At the r2SCAN level, a magnesium interstitial in alpha-CaF₂ (remark: this charge state isn't settled) shows a distance from the Mg atom to its nearest neighbour, F (charge -2) of 2.05 Å.